{"compound": "InGaZnO4 quenched into the amorphous state at 3 K ps⁻¹", "system": "O atom (bonded to 1 In and 3 Zn; 3.87 Å from the defect) at an O vacancy holding two H (charge +2; as one H on metal and a hydroxyl; the missing O was bonded to 3 Ga; nearest metals Ga at 1.6 Å, Ga at 2.1 Å, Ga at 2.7 Å, Ga at 2.9 Å and In at 3.4 Å)", "method": "DFT (r2SCAN)", "remark": "not checked against measurements; a learned potential made the glass; includes a lasting rearrangement of the glass; without the cell's charged background, about 0.2 eV higher per unit of positive charge; with the core hole its sign may differ", "initial-state O 1s binding-energy shift (relative to its element's mean in the defect-free film) [eV]": 0.18, "initial-state O 1s binding-energy shift (relative to the same atom without the defect) [eV]": -0.08}